Q: What does PBE+D3(BJ) give for a free-standing 2D crystal of Sb₂Se₃ (space group No. 62) (2 layers)?
A: The calculated direct band gap is 0.882 eV.
When bulk Sb2Se3 (orthorhombic, Pnma) is measured, the smallest direct gap is 1.17 eV (298 K).

Q: What does GLLB-SC give for rock salt ZnO (space group No. 225)?
A: The calculated direct band gap is 3.448 eV.
Experiment gives ZnO (P63mc) a band gap of 3.2 eV (300 K).

Task: estimate the revPBE result for GaAl2As3 (space group I-4m2).
Answer: calculated direct band gap 1.314 eV

Task: estimate the RPBE result for the (11-20) facet of Li₂FCl (space group No. 156) (10.7 Å film).
Answer: calculated direct band gap 5.654 eV

Task: estimate the r2SCAN+rVV10 result for the (11-20) facet of 2H-ZnS (5.8 Å film).
Answer: calculated direct band gap 3.268 eV
When bulk ZnS (2H, P63mc) is measured, the band gap is 3.91 eV (2 K, gap at Gamma).

Task: estimate the HSEsol result for the (11-20) surface of GaAlNP (space group R3m) (5.3 Å film).
Answer: calculated direct band gap 1.699 eV

Q: What does PBE+D3 give for a free-standing 2D crystal of As₂Se₃ (space group No. 166) (2 layers)?
A: The calculated direct band gap is 0.629 eV.
When bulk As2Se3 (phase not stated) is measured, the smallest direct gap is 2.0 eV (single crystal, 300 K, optical absorption).

Task: estimate the rSCAN result for the (11-20) facet of BeGeAs₂ (space group No. 156) (9.5 Å film).
Answer: calculated direct band gap 0.846 eV